First-principles data

reaction FeO(OH)(g) + e⁻ → Fe(OH)⁺(g) + O⁻(g) + e⁻ by CCSD(T)//ωB97X-D3(BJ) (remark: not checked against measurements; some of this molecule's thresholds have a large triples correction; a ground state's spin is unsure) → thermochemical reaction threshold ΔE(0 K) 10.96 eV
TaI2⁺ + I + 2e⁻ channel in electron ionization of gaseous TaI3 by CCSD(T)//ωB97X-D3(BJ) (remark: not checked against measurements; includes a large, rough spin-orbit shift; a ground state's spin is unsure) → thermochemical reaction threshold ΔE(0 K) 10.64 eV
gas-phase dissociative ionization e⁻ + Cu(PMe3) → Cu + PMe3⁺ + 2 e⁻ by CCSD(T)//ωB97X-D3(BJ) (remark: not checked against measurements) → thermochemical reaction threshold ΔE(0 K) 8.79 eV
dissociative electron attachment to gas-phase SiI4 yielding SiI3⁻ + I by ωB97M-V//ωB97X-D3(BJ) (remark: not checked against measurements) → thermochemical reaction threshold ΔE(0 K) -0.57 eV
the gas-phase dissociative ionization e⁻ + SiMe(OSiH3) → Si(OSiH3)⁺ + CH3 + 2 e⁻ by B2GP-PLYP-D3(BJ)//ωB97X-D3(BJ) (remark: not checked against measurements) → thermochemical reaction threshold ΔE(0 K) 9.25 eV
reaction GaH(OH)2(g) + e⁻ → Ga(OH)2⁺(g) + H⁻(g) + e⁻ by B2GP-PLYP-D3(BJ)//ωB97X-D3(BJ) (remark: not checked against measurements) → thermochemical reaction threshold ΔE(0 K) 10.55 eV
gas-phase dissociative ionization e⁻ + TaO(OMe)2 → TaO(OMe)⁺ + OCH3 + 2 e⁻ by r2SCAN-D4//ωB97X-D3(BJ) (remark: not checked against measurements) → thermochemical reaction threshold ΔE(0 K) 12.10 eV
gas-phase dissociative ionization e⁻ + Zn(acac) → Zn⁺ + acac + 2 e⁻, acac: acetylacetonato by ωB97M-V//ωB97X-D3(BJ) (remark: not checked against measurements) → thermochemical reaction threshold ΔE(0 K) 11.06 eV
gas-phase dissociative attachment (e + Mo(CF3)Cl5 → CF3⁻ + MoCl5) by PBE0-D3(BJ)//ωB97X-D3(BJ) (remark: not checked against measurements) → thermochemical reaction threshold ΔE(0 K) -1.26 eV
the gas-phase dissociative electron attachment e⁻ + SnCl3 → SnCl2⁻ + Cl by PBE0-D3(BJ)//ωB97X-D3(BJ) (remark: not checked against measurements) → thermochemical reaction threshold ΔE(0 K) 0.30 eV
reaction CHBr(g) + e⁻ → CBr⁺(g) + H⁻(g) + e⁻ by CCSD(T)//ωB97X-D3(BJ) (remark: not checked against measurements; a ground state's spin is unsure; spin-contaminated) → thermochemical reaction threshold ΔE(0 K) 11.28 eV
electron-impact ion-pair formation from gas-phase CoHCl2 giving rearranged CoHCl⁺ and Cl⁻ by CCSD(T)//ωB97X-D3(BJ) (remark: not checked against measurements; spin-contaminated) → thermochemical reaction threshold ΔE(0 K) 7.99 eV